Relaxed structures from a DFT study of interstitial H near the interface of SiO2 on Si(001)

They can include metastable forms and reference structures, such as a clean host or a free molecule. Learned potentials proposed many of the starting structures, and made any amorphous part.

A periodic cell (H7O86Si166, charge -1), relaxed in r2SCAN:
259
Lattice="12.1738 0 0 0 12.1738 0 -0.3008 0.1299 29.8115" pbc="T T T"
O 0.928 8.311 0.017
O 5.945 6.061 0.107
Si 9.344 11.24 0.105
O 3.801 1.369 0.22
Si 2.431 8.926 0.382
Si 2.248 0.906 0.534
O 10.406 10.085 0.485
Si 4.446 5.54 0.609
Si 11.692 7.658 0.635
Si 7.101 10.553 0.631
Si 5.276 1.915 0.698
Si 11.896 3.898 0.731
Si 7.432 6.608 0.672
Si 9.546 3.279 0.895
O 9.856 0.298 1.01
Si 2.313 10.962 1.672
Si 3.497 7.327 1.814
Si 6.104 0.071 1.925
Si 1.104 2.42 1.946
Si 7.185 8.578 1.938
Si 10.888 9.42 1.927
Si 8.397 4.96 2.037
Si 12.084 5.855 1.988
Si 4.798 3.733 2.06
Si 9.648 1.386 2.217
Si 4.162 11.547 3.144
Si 5.304 7.997 3.239
Si 0.506 10.402 3.163
Si 2.906 3.129 3.315
Si 1.751 6.63 3.259
Si 9.023 9.084 3.336
Si 7.793 0.679 3.437
Si 11.571 1.77 3.448
Si 6.623 4.275 3.405
Si 10.232 5.543 3.393
Si 1.117 8.538 4.548
Si 3.537 1.209 4.563
Si 5.981 6.17 4.644
Si 4.742 9.793 4.632
Si 10.867 3.667 4.698
Si 2.355 4.907 4.724
Si 8.432 10.953 4.677
Si 12.119 12.098 4.723
Si 7.193 2.475 4.788
Si 9.644 7.335 4.765
Si 1.773 0.598 6.022
Si 5.324 1.824 6.026
Si 4.193 5.519 6.045
Si 11.515 7.962 6.026
Si 2.923 9.146 5.98
Si 6.585 10.358 6.019
Si 9.054 3.063 6.083
Si 0.514 4.295 6.052
Si 7.792 6.727 6.064
Si 10.256 11.547 6.052
Si 9.665 1.22 7.404
Si 1.14 2.445 7.375
Si 4.773 3.667 7.39
Si 8.425 4.895 7.42
Si -0.076 6.126 7.399
Si 3.564 7.345 7.388
Si 7.201 8.552 7.419
Si 10.876 9.748 7.427
Si 2.354 10.957 7.39
Si 5.981 12.186 7.388
Si 7.821 0.629 8.743
Si 11.492 1.848 8.752
Si 2.955 3.069 8.751
Si 6.598 4.263 8.768
Si 10.268 5.513 8.758
Si 1.752 6.716 8.76
Si 5.387 7.93 8.78
Si 9.041 9.137 8.784
Si 0.529 10.385 8.769
Si 4.169 11.564 8.761
Si -0.074 0.046 10.13
Si 3.563 1.238 10.107
Si 7.236 2.451 10.126
Si 10.901 3.685 10.117
Si 2.375 4.89 10.127
Si 5.99 6.085 10.146
Si 9.64 7.297 10.147
Si 1.126 8.541 10.107
Si 4.788 9.758 10.133
Si 8.437 10.993 10.116
Si 1.747 0.652 11.498
Si 5.397 1.838 11.461
Si 9.069 3.095 11.48
Si 0.57 4.268 11.489
Si 4.175 5.485 11.537
Si 7.822 6.67 11.523
Si 11.483 7.917 11.473
Si 2.952 9.128 11.462
Si 6.615 10.39 11.481
Si 10.262 11.622 11.475
Si 9.693 1.297 12.846
Si -0.024 6.095 12.829
Si 7.2 8.541 12.806
Si 10.837 9.759 12.784
Si 2.339 10.954 12.788
Si 6.005 12.221 12.85
Si 1.192 2.475 12.912
Si 4.819 3.629 12.87
Si 8.461 4.856 12.935
Si 3.541 7.338 12.876
Si 9.003 9.185 14.144
Si 0.505 10.315 14.108
Si 7.843 0.745 14.185
Si 11.508 1.905 14.248
Si 10.37 5.504 14.212
Si 5.388 7.97 14.185
Si 4.148 11.55 14.153
Si 3.059 3.004 14.305
Si 6.599 4.215 14.298
Si 1.746 6.684 14.275
Si -0.091 12.142 15.442
Si 6.001 6.154 15.506
Si 9.741 7.393 15.467
Si 8.384 11.058 15.456
Si 2.524 4.879 15.628
Si 1.061 8.538 15.579
Si 4.789 9.779 15.567
Si 3.601 1.099 15.656
Si 10.958 3.726 15.682
Si 7.181 2.393 15.781
Si 7.962 6.585 16.681
Si 1.781 0.097 16.837
Si 2.845 9.345 16.833
Si 6.455 10.928 16.798
Si 10.294 11.417 16.752
Si 8.928 3.558 16.934
Si 11.277 8.437 16.934
Si 5.558 1.054 17.02
Si 0.726 4.327 16.996
Si 4.331 5.568 17.028
O 8.318 5.065 17.173
O 10.744 9.935 17.281
O 2.346 10.818 17.337
H 4.82 4.334 17.717
O 0.519 5.786 17.682
H 10.047 0.131 17.918
O 7.852 7.631 17.925
O 1.246 0.744 18.228
O 1.063 3.321 18.237
O 3.082 8.403 18.155
O 6.908 10.165 18.189
O 11.392 7.821 18.433
O 9.297 3.103 18.46
Si 4.155 7.29 18.669
Si 7.037 8.681 18.839
Si 11.819 6.346 18.935
O 10.495 5.43 19.015
O 5.538 8.097 18.966
Si 1.582 2.055 19.102
Si 4.644 1.343 19.233
O 3.199 2.123 19.269
Si 9.749 4.143 19.641
O 4.449 12 19.822
O 3.747 6.649 20.107
O 5.624 2.173 20.215
O 7.852 8.821 20.218
O 0.503 6.365 20.273
O 8.465 4.667 20.432
O 0.796 1.937 20.506
H 2.201 11.063 20.496
O 10.8 3.386 20.561
O 6.152 5.769 20.764
Si 3.519 11.378 21.027
O 10.586 0.842 21.149
O 7.984 1.434 21.054
O 1.442 8.716 21.063
O 8.721 11.124 21.227
Si 11.548 2.158 21.267
H 2.373 8.826 21.266
Si 4.732 6.299 21.362
Si 6.569 2.05 21.529
Si 7.325 4.953 21.519
Si 0.782 7.325 21.581
Si 8.14 9.658 21.578
Si 9.105 0.446 21.684
O 4.186 10.029 21.652
O 6.79 3.538 22.109
O 11.442 7.677 22.088
O 3.398 0.305 22.201
O 4.152 5.081 22.217
O 5.032 7.646 22.203
O 6.715 9.759 22.333
O 9.214 8.947 22.525
Si 5.223 9.199 22.583
O 5.87 1.115 22.666
H 0.115 5.082 22.68
O 1.694 6.628 22.686
O 11.761 2.549 22.808
O 7.835 5.854 22.761
Si 4.336 1.122 23.228
O 3.821 2.635 23.208
Si 10.457 8.197 23.231
O 9.004 0.641 23.288
O 9.946 4.462 23.266
Si 3.812 4.212 23.534
Si 1.001 5.46 23.83
Si 8.998 5.611 23.869
Si 11.093 3.517 23.957
O 2.382 4.599 24.097
O 9.82 6.98 24.102
O 4.949 9.394 24.176
O 11.269 9.16 24.261
O 11.235 0.173 24.486
Si 9.837 0.972 24.628
O 4.23 0.4 24.686
O 4.966 4.457 24.666
O -0.007 4.332 24.798
O 10.176 2.519 24.878
O 1.655 11.978 24.94
O 0.888 6.649 24.991
O 4.795 7.009 25.097
O 8.347 5.138 25.269
Si 5.392 8.466 25.436
O 7.018 8.48 25.615
Si 0.184 12.126 25.609
Si 3.046 12.234 25.742
Si 4.885 5.574 25.826
O 8.995 0.451 25.892
Si 11.142 9.369 25.867
O 9.54 9.444 26.107
O -0.262 10.733 26.34
Si 1.001 7.309 26.419
O 2.184 8.445 26.463
O 0.285 1.281 26.573
Si 8.029 9.26 26.62
O 2.883 1.344 26.73
Si 7.699 5.058 26.728
O 3.607 5.239 26.735
O 6.21 5.682 26.747
O 11.789 8.135 26.702
O 3.237 10.944 26.696
O 7.402 10.742 26.833
O 4.747 8.92 26.856
O 7.447 3.526 27.175
Si 3.237 9.409 27.204
Si 8.237 12.084 27.181
Si 1.531 1.897 27.445
O 1.731 3.507 27.638
O 1.309 6.174 27.571
O 7.233 1.012 27.794
Si 2.411 4.992 27.775
O 8.663 5.859 27.77
O 8.132 8.467 28.029
Si 7.262 2.507 28.401
O 9.295 11.713 28.354
Si 8.693 7.14 28.785
O 2.957 9.337 28.809
O 1.253 1.18 28.884
H -0.179 4.272 29.135
O 5.872 2.618 29.249
O 3.119 5.161 29.245
H 6.001 10.463 29.208
O 10.218 7.398 29.341
O 8.535 2.79 29.356

A periodic cell (H7O86Si166, charge -1), relaxed in r2SCAN:
259
Lattice="12.1738 0 0 0 12.1738 0 -0.3008 0.1299 29.8115" pbc="T T T"
O 0.975 8.338 0.015
O 5.979 6.09 0.117
Si 9.373 11.275 0.095
O 3.824 1.405 0.216
Si 2.472 8.96 0.396
Si 2.272 0.941 0.534
O 10.428 10.111 0.469
Si 4.49 5.572 0.647
Si 11.737 7.695 0.645
Si 7.129 10.583 0.617
Si 5.301 1.947 0.695
Si 11.917 3.925 0.73
Si 7.467 6.64 0.679
Si 9.569 3.301 0.896
O 9.888 0.318 1.017
Si 2.336 10.996 1.672
Si 3.527 7.359 1.83
Si 6.126 0.096 1.914
Si 1.124 2.447 1.947
Si 7.208 8.611 1.933
Si 10.913 9.457 1.918
Si 8.421 4.982 2.037
Si 12.111 5.881 1.988
Si 4.828 3.753 2.075
Si 9.671 1.409 2.22
Si 4.185 11.572 3.138
Si 5.333 8.025 3.244
Si 0.525 10.431 3.157
Si 2.926 3.151 3.315
Si 1.774 6.652 3.261
Si 9.047 9.108 3.327
Si 7.812 0.699 3.431
Si 11.592 1.793 3.448
Si 6.652 4.295 3.412
Si 10.255 5.563 3.388
Si 1.127 8.56 4.539
Si 3.551 1.227 4.558
Si 5.998 6.189 4.641
Si 4.756 9.817 4.628
Si 10.88 3.685 4.693
Si 2.369 4.925 4.723
Si 8.446 10.972 4.668
Si -0.041 12.118 4.72
Si 7.209 2.489 4.787
Si 9.656 7.354 4.756
Si 1.786 0.613 6.015
Si 5.336 1.837 6.018
Si 0.525 4.31 6.045
Si 4.207 5.533 6.037
Si 11.526 7.978 6.016
Si 2.933 9.164 5.968
Si 6.6 10.374 6.011
Si 10.267 11.562 6.044
Si 9.069 3.075 6.078
Si 7.806 6.742 6.057
Si 9.671 1.23 7.397
Si 1.145 2.456 7.365
Si 4.778 3.678 7.379
Si 8.43 4.905 7.41
Si -0.074 6.138 7.387
Si 3.567 7.357 7.372
Si 7.206 8.562 7.408
Si 10.879 9.759 7.416
Si 2.359 10.969 7.379
Si 5.988 12.197 7.378
Si 7.825 0.635 8.734
Si 11.496 1.855 8.742
Si 2.958 3.076 8.736
Si 10.27 5.521 8.745
Si 1.754 6.724 8.741
Si 4.175 11.57 8.746
Si 6.601 4.269 8.756
Si 5.387 7.936 8.762
Si 9.043 9.144 8.771
Si 0.532 10.394 8.754
Si -0.077 0.049 10.116
Si 3.561 1.241 10.088
Si 7.231 2.454 10.113
Si 10.895 3.69 10.102
Si 2.37 4.895 10.106
Si 5.981 6.089 10.127
Si 9.634 7.301 10.132
Si 1.122 8.545 10.084
Si 4.783 9.759 10.114
Si 8.434 10.993 10.103
Si 5.389 1.836 11.446
Si 11.48 7.92 11.45
Si 2.945 9.125 11.437
Si 1.747 0.651 11.478
Si 9.061 3.097 11.463
Si 0.565 4.27 11.467
Si 4.165 5.484 11.517
Si 7.808 6.672 11.502
Si 6.607 10.385 11.462
Si 10.259 11.618 11.459
Si 9.677 1.292 12.821
Si -0.033 6.097 12.803
Si 7.183 8.537 12.79
Si 10.831 9.753 12.768
Si 2.326 10.945 12.762
Si 5.984 12.207 12.827
Si 1.185 2.473 12.885
Si 4.801 3.627 12.851
Si 8.434 4.857 12.912
Si 3.529 7.335 12.851
Si 8.991 9.179 14.12
Si 0.501 10.304 14.092
Si 4.127 11.527 14.132
Si 7.819 0.734 14.151
Si 11.499 1.895 14.208
Si 10.348 5.51 14.166
Si 5.368 7.961 14.168
Si 3.043 2.994 14.288
Si 6.571 4.214 14.282
Si 1.738 6.678 14.251
Si 9.723 7.385 15.441
Si 8.364 11.053 15.423
Si -0.111 12.134 15.413
Si 5.976 6.154 15.499
Si 3.56 1.07 15.624
Si 10.919 3.72 15.609
Si 2.513 4.877 15.606
Si 1.06 8.524 15.566
Si 4.766 9.759 15.556
Si 7.127 2.364 15.74
Si 7.949 6.572 16.663
Si 10.27 11.418 16.718
Si 8.887 3.518 16.848
Si 6.44 10.906 16.766
Si 1.748 12.236 16.823
Si 0.672 4.328 16.913
Si 11.261 8.441 16.895
Si 2.839 9.31 16.851
Si 5.504 1.011 16.988
Si 4.316 5.55 17.034
O 8.271 5.023 17.071
O 10.731 9.937 17.247
O 2.311 10.782 17.329
O 0.477 5.779 17.627
H 4.813 4.302 17.688
H 10.026 0.13 17.886
O 7.885 7.611 17.918
O 0.971 3.288 18.127
O 6.921 10.147 18.147
O 1.196 0.704 18.213
O 3.092 8.373 18.183
O 9.271 3.054 18.361
O 11.386 7.83 18.401
Si 4.19 7.267 18.697
O 10.366 5.44 18.822
Si 11.709 6.312 18.837
Si 7.066 8.671 18.82
O 5.569 8.085 18.936
Si 1.501 2.061 19.031
Si 4.503 1.276 19.167
O 3.114 2.159 19.189
Si 9.598 4.18 19.514
O 4.169 11.959 19.752
O 5.541 2.024 20.123
O 8.263 4.726 20.163
O 0.313 6.242 20.227
O 3.835 6.661 20.169
O 7.869 8.864 20.198
O 0.688 2.005 20.423
O 10.7 3.517 20.471
H 2.1 10.851 20.699
O 6.255 5.754 20.949
O 10.484 0.963 21.111
O 7.889 1.544 21.086
O 8.623 11.235 21.119
Si 3.415 11.355 21.083
Si 11.439 2.28 21.161
H 2.505 7.714 21.154
Si 4.867 6.316 21.44
Si 6.41 2.054 21.49
Si 8.162 9.741 21.53
Si 9.01 0.534 21.646
Si 7.492 4.746 21.656
Si 0.553 6.855 21.704
O 1.74 7.947 21.695
O 4.306 10.176 21.733
O 6.346 3.548 22.035
O 3.251 0.373 22.179
H 8.552 3.821 22.232
O 11.388 7.592 22.199
O 5.032 7.724 22.232
O 4.054 5.25 22.356
O 9.361 9.159 22.419
O 6.803 9.75 22.393
O 5.767 1.029 22.593
Si 5.283 9.258 22.623
O 11.707 2.717 22.69
O 0.872 5.582 22.654
O 7.843 5.93 22.821
Si 4.263 1.124 23.195
O 3.84 2.675 23.248
O 8.978 0.6 23.27
Si 10.432 8.316 23.262
O 10.252 4.898 23.409
Si 3.971 4.239 23.603
Si 11.053 3.594 23.885
Si 9.004 5.795 23.916
Si 1.161 5.262 24.205
O 9.65 7.259 24.206
O 5.007 9.441 24.223
O 11.329 9.249 24.253
O 2.604 4.607 24.386
O 11.248 0.313 24.488
Si 9.803 1.034 24.577
O 4.2 0.407 24.659
O 10.058 2.623 24.718
O 5.139 4.493 24.717
O 0.105 4.168 24.783
O 1.07 6.656 25.021
O 1.647 12.029 24.965
O 4.832 7.049 25.162
O 8.456 5.178 25.313
Si 5.454 8.508 25.468
O 7.079 8.505 25.635
Si 0.179 12.219 25.62
Si 3.05 12.275 25.748
O 9.023 0.547 25.895
Si 4.995 5.612 25.877
Si 11.197 9.435 25.861
O 9.606 9.479 26.136
O -0.263 10.821 26.346
Si 1.116 7.383 26.456
O 2.281 8.509 26.464
O 0.297 1.375 26.58
Si 8.088 9.291 26.63
O 2.902 1.395 26.726
O 11.888 8.187 26.656
O 3.271 11.004 26.72
Si 7.786 5.097 26.758
O 3.742 5.25 26.82
O 6.317 5.767 26.79
O 7.466 10.78 26.82
O 4.827 8.991 26.892
O 7.489 3.566 27.186
Si 3.32 9.477 27.234
Si 8.272 12.136 27.173
Si 1.562 1.955 27.452
O 1.776 3.568 27.634
O 1.409 6.223 27.575
O 7.248 1.046 27.788
Si 2.503 5.026 27.812
O 8.752 5.875 27.815
O 8.184 8.497 28.04
O 9.331 11.774 28.349
Si 7.286 2.538 28.402
Si 8.745 7.175 28.805
O 3.008 9.377 28.827
O 1.278 1.231 28.883
H -0.154 4.294 29.134
O 5.894 2.655 29.246
H 6.033 10.49 29.193
O 3.145 5.182 29.301
O 10.274 7.442 29.341
O 8.56 2.8 29.361

A periodic cell (H7O86Si166, charge +1), relaxed in r2SCAN:
259
Lattice="12.1738 0 0 0 12.1738 0 -0.3008 0.1299 29.8115" pbc="T T T"
O 0.961 8.329 0.015
O 5.968 6.071 0.112
Si 9.361 11.255 0.111
O 3.816 1.403 0.224
Si 2.46 8.951 0.385
Si 2.264 0.939 0.527
O 10.409 10.082 0.478
Si 4.477 5.557 0.63
Si 11.72 7.679 0.629
Si 7.113 10.574 0.622
Si 5.3 1.94 0.682
Si 11.901 3.918 0.725
Si 7.461 6.615 0.664
Si 9.551 3.285 0.89
O 9.888 0.29 1.041
Si 2.322 10.99 1.682
Si 3.515 7.348 1.829
Si 6.114 0.09 1.92
Si 1.107 2.445 1.95
Si 7.199 8.594 1.926
Si 10.898 9.437 1.925
Si 8.407 4.966 2.039
Si 12.095 5.872 1.994
Si 4.817 3.744 2.076
Si 9.657 1.399 2.223
Si 4.171 11.571 3.14
Si 5.322 8.017 3.237
Si 0.51 10.424 3.157
Si 2.913 3.146 3.313
Si 1.759 6.651 3.258
Si 9.03 9.099 3.33
Si 7.796 0.696 3.437
Si 6.636 4.291 3.416
Si 10.237 5.56 3.39
Si 11.574 1.795 3.453
Si 1.117 8.561 4.549
Si 3.539 1.225 4.568
Si 5.98 6.187 4.649
Si 4.746 9.814 4.629
Si 10.865 3.687 4.705
Si 2.35 4.922 4.727
Si 8.433 10.969 4.676
Si 12.116 12.117 4.724
Si 7.193 2.486 4.796
Si 9.638 7.352 4.764
Si 1.767 0.617 6.02
Si 5.318 1.845 6.028
Si 4.188 5.535 6.041
Si 11.508 7.984 6.02
Si 2.921 9.17 5.974
Si 6.582 10.379 6.015
Si 9.05 3.081 6.086
Si 0.509 4.317 6.054
Si 7.787 6.746 6.065
Si 10.248 11.57 6.051
Si 5.969 0.031 7.388
Si 9.651 1.239 7.41
Si 1.125 2.46 7.375
Si 4.756 3.683 7.392
Si 8.411 4.912 7.42
Si 12.081 6.148 7.396
Si 3.551 7.364 7.38
Si 7.188 8.572 7.417
Si 10.866 9.768 7.423
Si 2.344 10.975 7.389
Si 7.799 0.651 8.744
Si 2.938 3.086 8.748
Si 1.736 6.739 8.749
Si 11.476 1.87 8.752
Si 6.584 4.281 8.764
Si 10.253 5.533 8.755
Si 5.368 7.947 8.773
Si 9.023 9.163 8.777
Si 0.511 10.408 8.766
Si 4.149 11.589 8.756
Si -0.095 0.067 10.127
Si 3.534 1.256 10.109
Si 7.202 2.47 10.128
Si 10.877 3.704 10.113
Si 2.345 4.91 10.112
Si 5.964 6.101 10.136
Si 9.613 7.32 10.134
Si 1.103 8.558 10.096
Si 4.761 9.777 10.119
Si 8.418 11.015 10.111
Si 1.715 0.679 11.501
Si 5.357 1.866 11.464
Si 9.044 3.11 11.468
Si 0.55 4.29 11.483
Si 4.148 5.505 11.525
Si 7.794 6.691 11.517
Si 11.451 7.937 11.465
Si 2.918 9.152 11.457
Si 6.579 10.412 11.463
Si 10.234 11.65 11.47
Si 5.966 0.061 12.83
Si 9.667 1.322 12.844
Si -0.059 6.115 12.814
Si 7.154 8.564 12.784
Si 10.811 9.782 12.766
Si 2.304 10.975 12.783
Si 1.159 2.502 12.914
Si 4.751 3.656 12.872
Si 8.42 4.867 12.912
Si 3.51 7.355 12.853
Si 8.959 9.212 14.127
Si 0.459 10.341 14.117
Si 4.109 11.569 14.145
Si 7.798 0.758 14.151
Si 11.473 1.956 14.248
Si 10.339 5.492 14.212
Si 5.346 7.997 14.193
Si 3 3.05 14.341
Si 6.555 4.234 14.276
Si 1.714 6.704 14.274
Si 9.698 7.398 15.396
Si 8.336 11.082 15.432
Si -0.127 12.189 15.425
Si 5.95 6.163 15.483
Si 3.568 1.117 15.643
Si 1.015 8.545 15.559
Si 4.733 9.803 15.568
Si 7.11 2.395 15.729
Si 10.926 3.751 15.719
Si 2.425 4.928 15.669
Si 7.937 6.577 16.677
Si 10.253 11.455 16.721
Si 1.745 0.14 16.821
Si 6.417 10.948 16.802
Si 8.847 3.523 16.901
Si 11.207 8.43 16.928
Si 2.778 9.371 16.871
Si 5.517 1.069 17.018
Si 4.28 5.591 17.027
Si 0.603 4.52 17.128
O 8.25 5.045 17.129
O 10.731 9.963 17.167
O 2.268 10.846 17.343
H 4.765 4.356 17.713
O 0.358 5.981 17.719
H 10.005 0.128 17.916
O 7.838 7.633 17.9
O 1.242 0.859 18.181
O 3.049 8.441 18.193
O 6.904 10.172 18.171
O 1.062 3.455 18.28
O 9.055 2.955 18.417
O 11.173 7.858 18.409
O 10.587 4.997 18.67
Si 4.132 7.309 18.668
Si 7.024 8.685 18.82
O 5.523 8.105 18.913
Si 1.582 2.156 19.08
Si 11.454 6.384 19.134
Si 4.606 1.363 19.233
O 3.2 2.21 19.266
Si 9.666 4 19.532
O 4.33 12.02 19.781
O 3.77 6.691 20.133
O 5.649 2.123 20.209
O 0.593 6.384 20.159
H 10.436 6.657 20.21
O 7.802 8.795 20.214
O 8.461 4.702 20.334
O 0.785 1.968 20.473
O 10.625 3.23 20.543
H 2.197 10.94 20.631
O 6.117 5.719 20.779
O 8.044 1.422 21.062
H 2.536 7.953 21.133
O 8.716 11.096 21.134
Si 3.526 11.367 21.061
O 10.646 0.739 21.197
Si 11.531 2.107 21.222
Si 4.752 6.334 21.397
Si 6.616 2.025 21.51
Si 7.356 4.942 21.47
Si 8.175 9.633 21.55
Si 9.131 0.379 21.664
Si 0.695 6.891 21.679
O 4.343 10.105 21.657
O 1.963 7.882 21.9
O 6.842 3.523 22.072
O 3.412 0.337 22.202
O 5.111 7.678 22.206
O 11.568 7.701 22.171
O 4.06 5.213 22.327
O 9.317 8.957 22.437
O 6.821 9.731 22.419
O 0.826 5.575 22.631
Si 5.301 9.228 22.61
O 5.915 1.1 22.656
O 11.79 2.592 22.741
O 7.861 5.852 22.715
Si 4.383 1.134 23.215
O 3.922 2.675 23.182
O 10.018 4.55 23.206
Si 10.506 8.226 23.226
O 9.015 0.499 23.279
Si 3.913 4.222 23.597
Si 9.018 5.655 23.832
Si 11.027 3.475 23.862
O 9.828 7.024 24.094
Si 1.102 5.263 24.178
O 4.987 9.413 24.199
O 2.51 4.507 24.334
O 11.281 9.204 24.269
O 11.287 0.208 24.482
Si 9.84 0.915 24.595
O 4.266 0.444 24.686
O 5.086 4.492 24.693
O 10.096 2.501 24.756
O -0.047 4.261 24.751
O 1.117 6.641 25.017
O 1.7 11.993 24.965
O 4.819 7.035 25.142
O 8.409 5.136 25.237
Si 5.442 8.492 25.455
O 7.07 8.487 25.615
Si 0.224 12.151 25.616
Si 3.096 12.272 25.751
O 9.043 0.439 25.899
Si 4.973 5.604 25.864
Si 11.185 9.392 25.873
O 9.594 9.433 26.163
O -0.23 10.761 26.351
Si 1.119 7.367 26.454
O 2.267 8.512 26.475
O 0.318 1.325 26.56
Si 8.068 9.262 26.636
O 2.92 1.389 26.731
Si 7.779 5.074 26.712
O 11.875 8.135 26.654
O 3.316 11.001 26.725
O 3.716 5.235 26.795
O 6.309 5.738 26.757
O 7.441 10.744 26.844
O 4.821 8.962 26.884
O 7.494 3.547 27.162
Si 3.322 9.47 27.231
Si 8.263 12.094 27.184
Si 1.564 1.932 27.439
O 1.757 3.55 27.615
O 1.403 6.21 27.579
O 8.755 5.866 27.749
O 7.251 1.032 27.765
Si 2.487 5.006 27.8
O 8.144 8.463 28.044
Si 7.285 2.522 28.381
O 9.316 11.75 28.369
Si 8.735 7.139 28.777
O 3.006 9.375 28.828
O 1.273 1.224 28.878
H -0.161 4.289 29.133
O 5.891 2.637 29.23
H 6.016 10.49 29.197
O 3.142 5.155 29.287
O 10.259 7.417 29.33
O 8.55 2.79 29.352
